Simulation summary

interstitial O atom in the vicinity of the a-HfO2/a-Al2O3 interface, 3.1 Å into the amorphous HfO2 from interface 1, bonded to 2 Hf + 1 O at charge +2, bonded to 3 Hf at charge -2 by hybrid DFT (HSE06) (remark: one site in one model; a metastable level; the glass itself may hold the carrier; includes a wider rearrangement of the stack; the defect moves or rebonds away from this site; not converged with the cell's size; this method missed its lab check; includes rebonding) => charge transition level above the a-HfO2 VBM for +1 → 0, at the fixed geometry of the initial charge state 2.68 eV, reorganisation energy released in charge state 0 after vertical charge transition from +1 2.13 eV, ΔQ (+1/0) 33.6 amu^½ Å
nonpolar Pbcn phase of HfO2 with 3.12% cation-site La and 1.56% anion-site H substitution, stress-free, one quasi-random Hf31LaO63H cell by r2SCAN+rVV10 => La effective coordination number 6.2, mean interatomic distance from La to its bonded neighbors 2.346 angstrom, Hf effective coordination number 5.8, mean interatomic distance from Hf to its bonded neighbors 2.080 angstrom, O effective coordination number 2.9, mean interatomic distance from O to its bonded neighbors 2.083 angstrom
the reaction MoBr4* → MoBr3* + Br* on Si-terminated Mo3Si(110) precovered with 7.4 Br per nm², 1.35 nm² cell by r2SCAN+rVV10//rev-vdW-DF2 (remark: the same calculation in rev-vdW-DF2 missed its lab check on clean surfaces' barriers) => activation energy (Ea) relative to the adsorbed reactant state 2.45 eV, transition-state energy relative to the gas-phase reactant 1.94 eV
bare monoclinic ZrO2(001), ordered monolayer of the sulfonic acid C8H18O3S (R-SO3H → RSO3* + H*, R = octyl, H* on a surface anion), 2.48 molecules per nm², 2 per cell by rev-vdW-DF2 (remark: includes a rearrangement of the surface) => no. of gauche bonds in tails 0 per cell, number of adsorbate–surface bonds averaged over the molecules 2 per molecule, mean bond length between adsorbate O and surface Zr 2.23 angstrom
α-cristobalite SiO2(101) surface with 4.9 single silanol groups per nm², loss peak (mostly the O-H stretch of hydrogen-bonded OH2 bonded to Y) in the infrared difference spectrum (after less before, reacting groups only, field normal to the surface, 20 cm-1 line width) of the step Y-O-H* + HfCl4 → Y-O-HfCl3* + HCl (earlier: YCp3 binds at O-H and loses Cp as CpH, then H2O replaces the grafted group's Cp with OH, releasing CpH (twice)), 1.6 nm² cell by r2SCAN+rVV10 (remark: such values missed their lab check in r2SCAN+rVV10; one OH had gained or lost an atom beforehand, which the equation doesn't show; noisy force constants; the product may have lower forms) => harmonic vibrational frequency 3245 cm⁻¹
H-covered AlN(000-1), reaction NH2(g) + H* → NH3(g) (abstraction by a radical) at a surface N atom, H on three top atoms in four, 1.00 nm² cell by r2SCAN+rVV10 (remark: its k-points omit Γ, so the gap may be too wide) => theoretical gap between the highest occupied and lowest unoccupied levels of the unreacted thin slab (surface states included) 3.58 eV, theoretical thin-slab Eg at the TS including surface states 0.48 eV, theoretical thin-slab Eg including surface states after reaction and desorption of any gaseous byproduct 0.57 eV
initially clean Si(100)-p(2×2) (asymmetric dimers) with 0.8 HBr/nm² added, recoil ejection of SiBr from the surface, kick along the outward normal to the group SiBr as a whole, which has 3 Si-Si bonds to the surface and whose Si lies 2.09 Å below the highest atom, 1.18 nm² cell at 0 K by RPBE on r2SCAN geometries (remark: the same calculation in r2SCAN missed its lab check on differences between elements' cohesive energies) => energy required to fully detach neutral SiBr without re-optimisation of either fragment 5.54 eV
bond scission in SiH3N(C(CH3)(NCH(CH3)2))(CH(CH3)2)* giving iPr-amd* + SiH3* on CoSi(100) with mixed Co/Si termination, iPr-amd: N,N'-diisopropylacetamidinate by harmonic transition-state theory on RPBE//rev-vdW-DF2 (remark: a lower, chelated state may have been missed; a lower path, on which other bonds change too, may exist; it probably has a faster way to split) => log10 of the forward rate constant in s⁻¹ at 200 °C -5.8, log10 of the forward rate constant in s⁻¹ at 300 °C -2.6, log10 of the forward rate constant in s⁻¹ at 400 °C -0.4